Calculated properties

Within r2SCAN, Mg6Au5As (space group Immm, no. 71) is found to have an E_form of -0.55 eV/atom. Within r2SCAN, KHfON (space group Pca21, no. 29) is found to have an E_form of -2.09 eV/atom. MgNbTeO6 (space group P-31c, no. 163) was studied in r2SCAN, where its E_form equals -2.05 eV/atom. Ag2Au5Al3 (space group C2/c) was studied in r2SCAN, where its E_form equals -0.25 eV/atom.